Simulation summary

r²SCAN predicts that Na₅Ag₂Nb₄O₈ (No. 164) has a ΔHf of -2.06 eV/atom.